Simulation summary

amorphous SiO2 with a surface OH density of 4.1 nm⁻², band of the Si-O stretch of OH bonded to Si (mixed with the bend of OH bonded to Si; motion of the slab's own bonds; the higher in wavenumber of 2 such; one mode per cell) at the reacting site before the step O-H* + SiMe3(OEt) → O-SiMe2(OEt)* + CH4, 1.5 nm² cell
functional: rev-vdW-DF2
remark: such values missed their lab check in r2SCAN+rVV10; one small patch, and a learned potential made the glass
harmonic frequency: 1039 cm-1